Au3CuIn2 (P4mm), Ga-for-In substitution (next to 6 Au and 4 Cu), substitution level 1/8 | r²SCAN | cell parameter a 3.596 Å | lattice parameter c 8.406 Å | average nearest-neighbor distance at the 10-coordinate dopant site 2.807 Å | volume change per atom -1.271 %
hexagonal close-packed Ti, La at a substitutional site, substitution level 1/36 | r²SCAN | cell parameter a 2.954 Å | lattice parameter c 4.678 Å | average nearest-neighbor distance at the 12-coordinate dopant site 3.026 Å | volume change per atom 2.134 %
SnSi4C (P3m1) | r²SCAN | cell parameter a 3.749 Å | lattice parameter c 9.241 Å
AlGaInN3 (Cc) | r²SCAN | cell parameter a 9.838 Å | b 5.664 Å | lattice parameter c 5.269 Å | conventional unit-cell parameter β 90.09 degrees